DFT results

Calculations on Ag3Sc3NpS8 in R-3m with HSE06 yield a calculated least direct gap of 2.06 eV.
Calculations on Y2Rh3Ir2B4 in Fmmm with r2SCAN yield a formation energy of -0.83 eV/atom.
Calculations on CsAuNpS3 in Cmcm with r2SCAN+rVV10 yield an electron mass (along a) of 1.8 m_e and an electron mass (along c) of 6.5 m_e.
Calculations on the 119Sn Mössbauer spectrum of ZrMnSn in P63/mmc with r2SCAN yield an isomer shift against CaSnO3 or SnO2 (Sn) of 1.57 mm/s, a quadrupole splitting (Sn) of -0.90 mm/s, a field gradient Vzz (Sn) of 10.9 ×10²¹ V/m² and a field gradient's asymmetry (Sn) of 0.00.
With r2SCAN+rVV10, we obtain for Tl3LaBr6 in P21/c a calculated band gap of 3.76 eV.
With r2SCAN, we obtain for KGaCr2O8 in C2/m an electrons per atom (filled shells, K 3p) of 6.0, a band centre from the valence band top (filled shells, K 3p) of -10.71 eV, an electrons per atom (filled shells, Ga 4s) of 0.4, a band centre from the valence band top (filled shells, Ga 4s) of -6.30 eV, an electrons per atom (filled shells, Ga 4p) of 0.7 and a band centre from the valence band top (filled shells, Ga 4p) of -4.35 eV.
Calculations on Mn2Ni9Sb in P4/mmm with r2SCAN yield a bulk modulus of 184 GPa.
With r2SCAN, we obtain for LaYTeO6 in P-31c a field gradient Vzz (Te) of 1.58 ×10²¹ V/m², a field gradient's asymmetry (Te) of 0.00, a field gradient Vzz (O) of 10.7 ×10²¹ V/m², a field gradient's asymmetry (O) of 0.13, a quadrupole coupling size (O) of 6.60 MHz and a highest NQR line (O) of 1.97 MHz.
Calculations on TiTa2VC4 in P2/m with r2SCAN yield a field gradient Vzz (Ti) of 0.47 ×10²¹ V/m², a field gradient's asymmetry (Ti) of 0.78, a quadrupole coupling size (Ti) of 2.82 MHz, a highest NQR line (Ti) of 0.566 MHz, a field gradient Vzz (V) of -0.68 ×10²¹ V/m² and a field gradient's asymmetry (V) of 0.22.
With r2SCAN, we obtain for Mg2PtAl in P63/mmc a volume of 17.7 Å³/atom.
With r2SCAN, we obtain for YO2 in P-1 an elastic constant (C11) of 206 GPa, an elastic constant (C12) of 85.3 GPa, an elastic constant (C13) of 88.5 GPa, an elastic constant (C22) of 243 GPa, an elastic constant (C23) of 97.7 GPa and an elastic constant (C33) of 223 GPa.
Calculations on VAl in P21/m with r2SCAN yield a volume of 14.7 Å³/atom.
With r2SCAN+U+rVV10, we obtain for KCoNpCl6 in P312 an electron mass (along c) of 26 m_e.
With r2SCAN, we obtain for CuPt2S4 in P2/m an elastic constant (C11) of 179 GPa, an elastic constant (C12) of 70.7 GPa, an elastic constant (C13) of 69.1 GPa, an elastic constant (C22) of 186 GPa, an elastic constant (C23) of 66.3 GPa and an elastic constant (C33) of 144 GPa.
With r2SCAN+U, we obtain for MnIn2VCl6 in P-1 a hole mass (at 8° from b) of 3.8 m_e, a hole mass (at 8° from a) of 3.8 m_e and a hole mass (normal to the ab plane) of 6.2 m_e.
With r2SCAN, we obtain for Y5Sc4Al4 in C2/m a formation energy of -0.29 eV/atom.
With r2SCAN, we obtain for Sr4Pd4Al in P42/n an absorption of a small sphere in water (400 to 700 nm) of 35 μm²/μm³ and an absorption of a small sphere in water (700 to 1350 nm) of 7.2 μm²/μm³.
Calculations on Sr2Au5Zn2 in P4/mmm with r2SCAN yield a plasma frequency of 5.36 eV, a rms Fermi velocity of 9.22 ×10⁵ m/s, a resistivity times mean free path of 16.4 ×10⁻¹⁶ Ω m², a lowest plasma frequency of 4.64 eV, a highest plasma frequency of 5.68 eV and a resistivity times mean free path along best axis of 14.8 ×10⁻¹⁶ Ω m².
Calculations on K2InVF6 in P-1 with r2SCAN+U yield an electron mass (at 15° from c) of 11 m_e and an electron mass (at 15° from [1−10]) of 15 m_e.
Calculations on Rb2SiP4O13 in P-1 with r2SCAN shifted to the HSE06 gap yield a refractive index at long wavelengths of 1.56, an electronic permittivity of 2.42, a refractive index at 589 nm of 1.57, a birefringence at long wavelengths of 0.020, a birefringence at 589 nm of 0.021 and a Abbe number of 88.
With r2SCAN, we obtain for Li2GeO3 in Cmc21 a mean electron effective mass of 0.54 m_e.
With r2SCAN, we obtain for BaSrNi2P2 in P-3m1 a nearest neighbours (Ni–P) of 2.27 Å, a nearest neighbours (Sr–P) of 3.18 Å and a nearest neighbours (Ba–Ni) of 3.32 Å.
Calculations on Ta2Mn4Al3C3 in C2/c with r2SCAN yield an electrons per atom (filled shells, Ta 5d) of 3.9, a band centre from the Fermi level (filled shells, Ta 5d) of -3.41 eV, an electrons per atom (filled shells, Mn 3d) of 5.7, a band centre from the Fermi level (filled shells, Mn 3d) of -2.72 eV, an electrons per atom (filled shells, Al 3p) of 2.4 and a band centre from the Fermi level (filled shells, Al 3p) of -4.05 eV.
With r2SCAN+U, we obtain for BiCrWO6 in P42nm a nearest neighbours (W–O) of 1.89 Å, a nearest neighbours (Cr–O) of 1.99 Å and a nearest neighbours (Bi–O) of 2.25 Å.